Simulation summary

Task: estimate the HSE06 result for a nitrogen dopant on an oxygen site (N<sub>O</sub>) in anatase TiO<sub>2</sub> (charge 0, spin 1/2, about C2v symmetry, nucleus: Ti with 5 O at 1.92 to 2.00 Å and 1 N at 1.98 Å, 1.98 Å from the atom with the most spin, mean of 2 alike) (remark: this charge is never the stable one).
Answer: ⁴⁷Ti isotropic hyperfine coupling constant 4.11 MHz, dipolar hyperfine constant T for ⁴⁷Ti (A∥ = a<sub>iso</sub> + 2T) 0.21 MHz, nuclear quadrupole coupling constant C<sub>Q</sub> of ⁴⁷Ti 14.5 MHz, asymmetry parameter η 0.86, atomic spin population (Voronoi partitioning) -0.019 electrons and spin-up minus spin-down s occupation in the atom's PAW sphere -0.002 electrons